Task: estimate the r2SCAN meta-GGA result for MgPt3ZnB [P213].
Answer: calculated E_g 0.00 eV

Task: estimate the HSE06 hybrid DFT result for Si24O48(O2) [I-4m2].
Answer: calculated E_g 5.26 eV

Task: estimate the r2SCAN meta-GGA result for Ni4Si3As [Pm].
Answer: calculated E_g 0.00 eV

Q: What does HSE06 hybrid DFT give for zincblende ruthenium carbide?
A: The calculated E_g is 1.30 eV.

Task: estimate the r2SCAN meta-GGA result for Ca12Hf5GeO24 [P2/m].
Answer: calculated E_g 3.93 eV

Q: What does HSEsol give for B1 lead(II) selenide (remark: without spin-orbit coupling)?
A: The calculated E_g is 0.55 eV.
In experiments on it, the band gap is 0.28 eV (direct).

Task: estimate the r2SCAN meta-GGA result for MgFeSi2N4 [Pc].
Answer: calculated E_g 1.04 eV

Task: estimate the r2SCAN meta-GGA result for Zr2Nb3AlGeSi2 [Pnma].
Answer: calculated E_g 0.00 eV

Task: estimate the HSE06 hybrid DFT result for LiIn2AsTeSe [Imm2].
Answer: calculated E_g 1.13 eV

Task: estimate the HSE06 hybrid DFT result for Mg13Cd7Zn14SnSe35 [P1].
Answer: calculated E_g 1.36 eV

Task: estimate the HSE06 hybrid DFT result for KBaAlTe3 [Pnma].
Answer: calculated E_g 1.84 eV

Q: What does HSE06 hybrid DFT give for KNaGa2Ti4O12 [P-1]?
A: The calculated E_g is 4.84 eV.

Q: What does HSE06 hybrid DFT give for HfZrO4 [I-4m2]?
A: The calculated E_g is 5.71 eV.

Q: What does r2SCAN meta-GGA give for SmPd5Si [P4/mmm] (remark: 4f levels left out)?
A: The calculated E_g is 0.00 eV.

Task: estimate the r²SCAN+rVV10 result for Mg2Sc3S5 [I4/mmm].
Answer: calculated E_g 0.00 eV

Task: estimate the DD-RSH-CAM with spin-orbit coupling result for La2Pt2O5 [P42/m].
Answer: calculated E_g 3.69 eV

Task: estimate the DD-r²SCANH with spin-orbit coupling result for Li2MgBr4 [Cmmm].
Answer: calculated E_g 7.25 eV

Q: What does HSE06 hybrid DFT give for Rb2MnGaN4 [P2/c]?
A: The calculated E_g is 1.06 eV.

Q: What does r²SCANh give for Sr16Ca7HfGeW7O48 [P1]?
A: The calculated E_g is 4.07 eV.

Q: What does r2SCAN meta-GGA give for La2Hf3 [Cmcm]?
A: The calculated E_g is 0.00 eV.

Q: What does HSE06 hybrid DFT give for CsBiO2 [C2/c]?
A: The calculated E_g is 3.35 eV.

Task: estimate the HSE06+D3 result for Li2CdSiSe4 [Pmn21].
Answer: calculated E_g 3.17 eV

Q: What does HSE06 hybrid DFT give for Bi15MoAs8S12 [P3m1]?
A: The calculated E_g is 0.66 eV.

Q: What does HSE06+D3 give for Pb2UO5 [Immm]?
A: The calculated E_g is 3.17 eV.

Q: What does r2SCAN meta-GGA give for Ta5Si3B [P63/mcm]?
A: The calculated E_g is 0.00 eV.

Q: What does r2SCAN meta-GGA give for Zn2PtO4 [Cm]?
A: The calculated E_g is 1.61 eV.

Task: estimate the HSE06 hybrid DFT result for LiGeSi3As4 [C2/m].
Answer: calculated E_g 1.23 eV

Q: What does HSE06 hybrid DFT give for La2CuGaO6 [P21/c]?
A: The calculated E_g is 2.16 eV.

Q: What does HSE06 hybrid DFT give for Sm3Sc(HO2)(SeO4)4(OH)3·4H2O [P1] (remark: 4f levels left out)?
A: The calculated E_g is 4.80 eV.

Task: estimate the HSE06 hybrid DFT result for Ca12NiCu11As12 [P-62m].
Answer: calculated E_g 0.00 eV

Q: What does r²SCAN+rVV10 give for Cs5Y4O8 [R-3m]?
A: The calculated E_g is 0.00 eV.

Task: estimate the HSE06 hybrid DFT result for Ca5V3O13 [P-6].
Answer: calculated E_g 4.01 eV